DFT results

Q: What does r²SCAN give for LaSbTe (P4/nmm, no. 129) (remark: doubtful)?
A: The D(E) averaged from about 0.2 eV below to about 0.2 eV above EF is 0.125 states/eV per atom.

Task: estimate the GGA-PBEsol result for the (0 1 0) surface plane of TiTaO4 (Cmmm, no. 65) (6.7 Å thick film).
Answer: D(E) averaged from about 0.2 eV below to about 0.2 eV above EF 0.385 states/eV per atom, spin polarization around the Fermi energy 56.01 % and largest local spin magnetic moment μ_spin 0.689 Bohr magnetons

Q: What does LDA give for the (1 0 0) surface plane of PtCu (C2/m, no. 12) (14.6 Å thick film)?
A: The D(E) averaged from about 0.2 eV below to about 0.2 eV above EF is 0.837 states/eV per atom.

Task: estimate the r²SCAN result for the (010) surface of VCoSi (Pnma) (8.8 Å film).
Answer: D(E) averaged from about 0.2 eV below to about 0.2 eV above EF 1.066 states/eV per atom

Task: estimate the GGA-PBE result for the (0 0 1) surface plane of Ta2NbSi6 (C222, no. 21) (13.2 Å thick film).
Answer: D(E) averaged from about 0.2 eV below to about 0.2 eV above EF 0.679 states/eV per atom

Task: estimate the GGA-PBE result for the (1 0 0) surface plane of MnP-type nickel monosilicide (Pnma, no. 62) (7.6 Å thick film).
Answer: D(E) averaged from about 0.2 eV below to about 0.2 eV above EF 0.568 states/eV per atom

Q: What does WC give for Ni2ZnCu (Fm-3m, no. 225) (remark: doubtful)?
A: The D(E) averaged from about 0.2 eV below to about 0.2 eV above EF is 0.280 states/eV per atom.

Task: estimate the RPBE result for the (0 0 1) surface plane of IrCo (C2/m, no. 12) (8.6 Å thick film).
Answer: D(E) averaged from about 0.2 eV below to about 0.2 eV above EF 1.535 states/eV per atom, spin polarization around the Fermi energy -16.00 % and largest local spin magnetic moment μ_spin 1.684 Bohr magnetons

Q: What does LDA give for the (100) surface of W4BO (I-4m2) (8.7 Å film)?
A: The D(E) averaged from about 0.2 eV below to about 0.2 eV above EF is 0.540 states/eV per atom.

Q: What does GGA-PBEsol give for the (100) surface of tetragonal YC2 (I4/mmm) (7.2 Å film)?
A: The D(E) averaged from about 0.2 eV below to about 0.2 eV above EF is 0.335 states/eV per atom.

Q: What does r2SCAN+SOC give for SnSi4C3Ge2 (R3m)?
A: The D(E) averaged from about 0.2 eV below to about 0.2 eV above EF is 0.109 states/eV per atom.

Q: What does GGA-PBE give for the (11-20) surface plane of HfZrN2 (P-6m2, no. 187) (9.5 Å thick film)?
A: The D(E) averaged from about 0.2 eV below to about 0.2 eV above EF is 0.510 states/eV per atom.